- Ag2O6RuTa (#14): r2SCAN meta-GGA maximum on-site magnetic moment 1.32 μ_B, volume magnetization μ0M 0.00 T, Fermi-level spin polarization magnitude 0.0 %, min(E_non-FM) − EFM -122 meV per magnetic atom
- Ba3Ni4Sb6 (#12): DFT (PBE) formation energy -0.58 eV atom⁻¹
- FeMoO7V (#14): r²SCAN+U ρ 2.73 g cm⁻³, energy relative to the most stable decomposition products 42 meV atom⁻¹
- scheelite-type strontium chromate: HSE06 hybrid DFT calculated direct band gap 3.93 eV
- ordered Mg0.25Zn0.75Se (#215): r2SCAN meta-GGA ρ 4.72 g cm⁻³, energy relative to the most stable decomposition products 14 meV atom⁻¹, cohesive energy per atom 3.02 eV atom⁻¹
- Al4Ni2Sc3 (#174): r2SCAN meta-GGA incompressibility 106 GPa
- Ga2MgPd (#63): r2SCAN meta-GGA incompressibility 93 GPa
- MnO7W2 (#148): DFT (PBE) formation energy -2.01 eV atom⁻¹
- yavapaiite-type BaGe(PO4)2 (C2/m): HSE06 hybrid DFT calculated band-gap energy 6.55 eV
- LiPb2Y (#129): r2SCAN meta-GGA total magnetic moment per atom 0.00 μ_B/atom
- CaMg2(SO4)3 (P63/m): r2SCAN meta-GGA formation energy -2.21 eV atom⁻¹
- MnCo (Pm-3m): r2SCAN meta-GGA G-modulus 119 GPa, elastic modulus 300 GPa